DFT results

With DFT (PBEsol), we obtain for lithium phosphide (Li3P) (space group No. 191) (remark: doubtful) a lowest optical phonon at the zone centre (negative if imaginary) of 66.92 cm⁻¹.
Calculations on orthorhombic magnesium silicon nitride ((010) in-plane biaxial strain of -1%) with DFT (PBEsol) yield a lowest optical phonon at the zone centre (negative if imaginary) of 214.3 cm⁻¹ and a mean electronic relative permittivity of 4.415.
Calculations on SnCSi2O8 (space group No. 44) with MACE-MPA-0+D3(BJ) (machine-learned potential) yield a lowest optical phonon at the zone centre (negative if imaginary) of 71.59 cm⁻¹.
With GFN1-xTB (tight binding), we obtain for Ti4C3N (space group Pm-3m) (+1.5% uniaxial strain along [001]) a lowest optical phonon at the zone centre (negative if imaginary) of 211.8 cm⁻¹.